Cu₂Au₂InSb [Imm2, no. 44]
functional: r²SCAN
calculated density: 11.63 g/cm3
average nearest-neighbor distance: 2.711 Å
cell length a: 5.430 Å
lattice parameter b: 5.638 Å
unit-cell parameter c: 7.068 Å
average distance from Cu to its 6 nearest neighbors: 2.663 Å

rock-salt hafnium nitride, zinc replacing hafnium, site fraction 1/16
functional: MVS
density of states within about 0.4 eV of the Fermi energy: 0.267 states/eV per atom